At the PBEsol level, MgZnSi2N4 (space group No. 7) shows a mean distance from Mg to its 4 nearest neighbours of 2.079 Å and a mean distance from Zn to its 4 nearest neighbours of 2.046 Å.

According to PBE, MgCd2Zn3O6 (space group C2) has a mean distance from Mg to its 4 nearest neighbours of 1.997 Å and a mean distance from Cd to its 4 nearest neighbours of 2.202 Å.

At the r2SCAN level, ordered Mg0.75Zn0.25Cl2 (space group No. 1) shows a mean distance from Mg to its 4 nearest neighbours of 2.344 Å.

At the PBE level, MgZn2O3 (space group No. 8) shows a mean distance from Mg to its 4 nearest neighbours of 1.988 Å.

At the PBE level, Mg2Zn2S3Se (space group No. 38) shows a mean distance from Mg to its 4 nearest neighbours of 2.483 Å.

At the r2SCAN level, ordered Mg0.25Zn0.75Cl2 (space group No. 1) shows a mean distance from Mg to its 4 nearest neighbours of 2.346 Å.

According to PBE, CdMg2HgSTe3 (space group No. 25) has a mean distance from Mg to its 4 nearest neighbours of 2.733 Å.

At the PBE level, Mg2Zn2S3Te (space group Amm2) shows a mean distance from Mg to its 4 nearest neighbours of 2.545 Å.